Calculated properties

Calculations on the pre-reactive complex in the gas-phase reaction of CH3CH2OH with Si(NH2)(OSiH3)3 to give NH3 and Si(OSiH3)3(OCH2CH3) (singlet; second reactant: a molecular model of an amino group on oxide; surface modeled: silicon oxynitride) with PBE0-D3(BJ)//ωB97X-D3(BJ) (remark: not checked against measurements) yield an enthalpy at 298 K with respect to the infinitely separated reactants of -31.1 kJ/mol.
Calculations on the gas-phase WOF4 + Si2H6 silylation product complex before separation into WO(SiH3)F3 and SiH3F (calculated as a singlet) with PW6B95-D3(BJ)//ωB97X-D3(BJ) (remark: not checked against measurements) yield an enthalpy at 298 K with respect to the infinitely separated reactants of -26.8 kJ/mol.